formula & space group & system & method & remark & ionization energy [eV] \\
\hline
TlO$_3$Cl & R3m & (11-20) surface plane, 8.9 Å film & DFT (PBEsol) & - & 6.65 \\
PbO & P63mc & sheet, 1 layer & vdW-DF-cx & - & 4.49 \\
CsRbHCl & R3m & (11-20) surface plane, 9.1 Å film & DFT (r2SCAN) & - & 3.71 \\
BaBi2O4 & C2/m & sheet, 1 layer & TASK & - & 4.72 \\
pyrite palladium pernitride & Pa-3 & (1 1 0) surface plane, 3.4 Å film & HSE03 & - & 4.68 \\
plumboselite (Pb$_3$SeO$_5$) & - & 2D sheet, 1 layer & hybrid DFT (HSE06) & - & 6.09 \\
ordered Sn$_{0.25}$Ge$_{0.75}$ & Imm2 & (1 1 0) surface plane, 11.9 Å film, hydrogen-capped & DFT (PBEsol) & - & 4.38 \\
potassium chromium disulfide (KCrS$_2$) & P-3m1 & (11-20) surface plane, 5.4 Å film & HSEsol & - & 4.20 \\
Pt$_3$PdSe$_8$ & R-3m & 2D sheet, 2 layers & rVV10 & - & 5.36 \\
Pb6Se5Te & P-3m1 & (10-10) surface, 3.8 Å film & rSCAN & - & 4.64 \\
Ba$_2$CdAsBi & Cmc2$_1$ & (1 0 0) surface plane, 7.1 Å film & hybrid DFT (HSE06) & - & 3.67 \\
In2SbBi & I-42d & (110) surface, 7.0 Å film & hybrid DFT (HSE06) & - & 4.64 \\
monoclinic hafnium oxide & - & (1 1 0) surface plane, 7.2 Å film & r²SCAN+D3(BJ) & - & 6.25 \\
UNa$_{2}$I$_{6}$ & R-3, #148 & freestanding sheet, 2-layer slab & r²SCAN+D3(BJ) & - & 6.21 \\
ordered In$_{0.2}$Ga$_{0.2}$Al$_{0.6}$P & Imm2 & (1 0 0) surface plane, 7.8 Å film & optPBE-vdW & - & 5.66 \\
YMoN$_3$ & Ama2 & (0 1 0) surface plane, 14.4 Å film & DFT (r2SCAN) & - & 4.85 \\
CsHSe & R3m & (11-20) surface plane, 8.4 Å film & sX-LDA & - & 4.89 \\
tetragonal CsAgCl$_2$ & - & (1 0 0) surface plane, 7.4 Å film & HSEsol & - & 6.20 \\
Cs2Tl3Cl5 & C2/m & (100) surface, 13.3 Å film & HISS & - & 6.13 \\
Fr2Zn2Te3 & C2/m & (010) surface, 4.5 Å film & r²SCAN+D3(BJ) & doubtful: the cells may differ in a second way, such as a distortion that only some of them made, so their differences needn't come from the stated change & 4.46 \\
RbGeO$_6$I & P312 & (11-20) surface plane, 5.1 Å film & MGGAC & - & 6.32 \\
AgCd$_2$GaSe$_4$ & I-42m & (1 0 0) surface plane, 12.0 Å film & DFT (LDA) & - & 5.86 \\
TiSn$_4$S$_8$Se$_2$ & C2/m & 2D sheet, 1 layer & DFT (LDA) & - & 6.32 \\
LiCaAs & - & (001) film, about 8 Å thick, with Cd for the outermost Ca & SOGGA & - & 3.91 \\
Te$_2$As$_2$Se & - & 2D sheet & hybrid DFT (HSE06) & - & 5.21 \\
AlSCl & P3m1 & 2D sheet, 1 layer & HSE06+D3 & doubtful & 8.79 \\
FrNa2P & Pmmn & (100) surface, 9.9 Å film & DFT (PBEsol) & - & 2.81 \\
YSc2In2N5 & I4/mmm & (110) surface, 9.3 Å film & hybrid DFT (HSE06) & - & 4.28 \\
BaLaCuS$_3$ & P2$_1$/m & (0 1 0) surface plane, 4.1 Å film & DFT (PBEsol) & - & 4.24 \\
CuBO$_2$ & I-42d & (1 1 0) surface plane, 9.1 Å film & DFT (PBEsol) & - & 5.07 \\
AuInTe$_2$ & P2$_1$ & (1 0 0) surface plane, 13.7 Å film & DFT (PBEsol) & - & 5.12 \\
Rb2HOBr & P21/m & (010) surface, 11.0 Å film & HISS & - & 6.13 \\